Simulation summary

r2SCAN meta-GGA gives SrCa3Y2Hf8Cu3Te6 (space group Cmmm) a surface energy of the lowest termination of the easiest face of 0.06 J/m² and a work function of the lowest termination of the easiest face of 2.60 eV.
HSE06 hybrid DFT gives garnet-type Sr3In2Ge3O12 a computed least direct gap of 4.52 eV.